| formula | symmetry | system | theory | result |
|---|---|---|---|---|
| Ti4RuFe3 | #139 | biaxially strained by -2.25% in the (001) plane, cell otherwise fixed | r²SCAN | density of states within about 0.4 eV of the Fermi energy 0.311 states/eV per atom; E(ε) − E(0) 24.44 meV per atom; mean in-plane stress (negative in compression) -12.90 GPa |
| B13N2 | R-3m | - | LDA | density of states within about 0.4 eV of the Fermi energy 0.180 states/eV per atom |
| MnZn13 | C2/m | - | HSEsol | density of states within about 0.4 eV of the Fermi energy 0.224 states/eV per atom; DOS spin polarization near E_F -19.41 %; largest on-site spin moment 3.508 μB |
| CuPt | #51 | - | PBEsol | density of states within about 0.4 eV of the Fermi energy 1.055 states/eV per atom |
| W2Pd2AgAu | #74 | - | LDA | density of states within about 0.4 eV of the Fermi energy 0.471 states/eV per atom |
| TiW | #123 | - | LDA | density of states within about 0.4 eV of the Fermi energy 1.502 states/eV per atom |
| AuCu2GaS4 | C2 | - | HSE06 | density of states within about 0.4 eV of the Fermi energy 0.448 states/eV per atom |
| Co3AuSn2 | #164 | opposite spins on successive (11-20) layers | r²SCAN | density of states within about 0.4 eV of the Fermi energy 0.715 states/eV per atom; largest on-site spin moment 1.121 μB |
| Ge3Sc2Se3Te3 | #160 | - | LDA | density of states within about 0.4 eV of the Fermi energy 0.225 states/eV per atom |
| TaTiSi4 | #13 | (100) in-plane biaxial strain of +0.75% | PBEsol | density of states within about 0.4 eV of the Fermi energy 0.294 states/eV per atom; E(ε) − E(0) 1.855 meV per atom; mean in-plane stress (negative in compression) 2.767 GPa |
| WMnFeGa | #93 | pressurized to 15 GPa | r²SCAN | density of states within about 0.4 eV of the Fermi energy 0.388 states/eV per atom |
| RhAuCd2In2 | #123 | - | r²SCAN | density of states within about 0.4 eV of the Fermi energy 0.443 states/eV per atom |